{"formula": "4H-SiC", "case": "(Cl_C–P_C) defect complex, 4H polytype, charge -1, spin 1/2, on the hexagonal site of C and the quasi-cubic site of C, about C1 symmetry, nucleus: C with 4 Si at 1.86 to 1.89 Å, 4.42 Å from the atom with the most spin", "xc": "r2SCAN on HSE06 geometries", "remark": "probably depends on the cell's size; in a test radical the isotropic part was over 25% off the all-electron value", "isotropic HFCC for ¹³C [MHz]": 23.3, "axial component b of the carbon-13 hyperfine tensor (A∥ = a + 2b) [MHz]": 0.81}
{"formula": "cubic diamond (C)", "case": "(Mg_C–O_C) defect complex, charge +1, spin 3/2, about Cs symmetry, nucleus: C with 3 C at 1.49 to 1.50 Å and 1 Mg at 2.35 Å, with the most spin", "xc": "DFT-HSE06", "remark": "the ground state is unsure", "isotropic HFCC for ¹³C [MHz]": 46.0, "axial component b of the carbon-13 hyperfine tensor (A∥ = a + 2b) [MHz]": 25.3, "site spin magnetisation (Voronoi-cell integration) [electrons]": 0.646, "s contribution to the site's PAW-sphere spin magnetisation [electrons]": 0.033, "spin-up minus spin-down p occupation in the atom's PAW sphere [electrons]": 0.413}